Calculated properties

At the HSE06 on r2SCAN geometries level, F-43m InP containing 6.1×10²⁰ cm⁻³ of Si_In defects (3.12% of In sites) (periodic array of neutral dopants, at the undoped r2SCAN+rVV10 lattice, no spin-orbit coupling) (remark: not checked against measurements) shows a band velocity relative to the undoped band's (corrected for the array's band folding, at the Fermi surface) of 0.95, a spectral weight kept by the unfolded band (at the Fermi surface) of 91 %, a share of the band on Si (at the Fermi surface) of 3.2 % and a share of the band on the replaced atom before doping (at the Fermi surface) of 1.8 %.
At the rev-vdW-DF2 level, the band of the symmetric stretch of H bonded to B and Si (mixed with the antisymmetric stretch of H bonded to B and Si; one mode per cell) at the reacting site after the step B2H6(g) → BH3* + BH3(g) (at the two atoms of one dimer (bare Si and bare Si)) on (2×1) Si(001) with H termination everywhere else (2.4 nm² cell) (remark: the product may have lower forms) shows a harmonic wavenumber of 1657 cm-1.
According to r2SCAN-D4//ωB97X-D3(BJ), dissociative electron capture by gaseous MoOS₂ to give MoOS⁻ and atomic sulfur (remark: not checked against measurements) has a thermochemical threshold energy at 0 K of 2.07 eV.
At the r2SCAN meta-GGA level, B trapped at a vacancy of Al in RhAl in Pm-3m (B next to 4 Rh and 1 Al) shows a shortest B-Rh distance of 2.18 Å, a shortest B-Al distance of 2.41 Å and a distance of B from the nearest ideal Al site (a vacated one) of 0.64 Å.
According to HSE06 on r2SCAN+rVV10 geometries, a free-standing (001) slab of tetragonal (P42/nmc) Hf₀.₅Zr₀.₅O₂ with 8 cation layers (indexed on a 3.6 × 3.6 × 5.2 Å cell, Hf and Zr in alternate planes, bare) (remark: not checked against measurements; the k-mesh can miss a band edge) has an ionisation energy (mean of both faces) of 8.34 eV, an electron affinity (mean of both faces) of 3.16 eV and a computed band gap (counting any surface states) of 5.19 eV.
According to r2SCAN+rVV10, a wurtzite-phase AlN(0001) film with top and bottom NiSi₂(110) electrodes shorted together (8 cation planes thick, fluorite-type NiSi2 strained to fit the film, abrupt single-domain model, planes counted from the interface that the polarization points away from) (remark: not checked against measurements; an electrode reconstructed) has an out-of-plane polar cation-anion offset in cation plane 7 of 0.60 Å and an out-of-plane polar cation-anion offset in cation plane 8 of 0.62 Å.
According to vdW-DF2, O atom adsorbed on bare RuO₂(110) (coverage 0.85 per nm²) (remark: the same calculation in r2SCAN+rVV10 missed its lab check; may include a change of the slab's magnetic state) has an adsorption energy (negative if bound) of -3.84 eV and an adsorption energy (against half a free O2 molecule) of -1.14 eV.
According to a collision-limit estimate on ωB97M(2)//PBE0-D3(BJ), the gas-phase reaction TiCl3(OEt) → TiCl2(OEt) + Cl (remark: not checked against measurements) has a log10 of an upper bound on the high-pressure rate constant in s⁻¹ (200 °C) of -26.0, a log10 of an upper bound on the high-pressure rate constant in s⁻¹ (300 °C) of -18.4 and a log10 of an upper bound on the high-pressure rate constant in s⁻¹ (400 °C) of -13.1.
According to LC-ωPBE-D3(BJ)/SMD//B3LYP-D4, H₃O⁺-mediated Si–C bond hydrolysis in Si(OSiH₃)(OH)₂–CH₃ (low-k SiCOH cluster model) in aqueous solution (3 further explicit waters, etchant at 1 mol/L, dissociative path) (remark: this method missed its lab check; no saddle was found, so a constrained structure stands in for it; in ωB97M-V/SMD it lies below a neighboring minimum, so is no barrier from that side; probably too high, as the hydronium must stay beside the bond) has a Gibbs energy of the second transition state relative to the separated reactants (Si-O forms and H transfer, 25 °C) of 164.0 kJ/mol.
According to ωB97M-V//r2SCAN+rVV10, the reaction Al* + 3 F* + 3 Sn(acac)2(g) → Al vacancy + Al(acac)3(g) + 3 SnF(acac)(g) at a top Al atom (originally bonded to 5 F) on amorphous AlF₃ (1.39 nm² cell) (remark: r2SCAN+rVV10 missed its lab check on which materials etch; one site of one small amorphous model) has an overall reaction energy per atom removed of 2.42 eV.
According to RPBE on r2SCAN+rVV10 geometries, one Sn atom on free-standing monolayer 1H-MoSe2 with one Se vacancy in the upper face (remark: not checked against measurements; assumes that the spin changes freely) has a barrier to pass through the sheet from where it lands (from above) of 5.62 eV and a barrier to pass through the sheet from where it lands (from below) of 3.54 eV.
According to detailed balance with unit sticking on optB88-vdW//rev-vdW-DF2, cyclo[CH₂CH₂CH₂CH₂CH₂CH₂](ads) on Co(0001) (remark: the same calculation in rev-vdW-DF2 missed its lab check on binding energies) has a log10 of the desorption rate constant in s⁻¹ (200 °C) of 8.0, a log10 of the desorption rate constant in s⁻¹ (300 °C) of 9.2 and a log10 of the desorption rate constant in s⁻¹ (400 °C) of 10.0.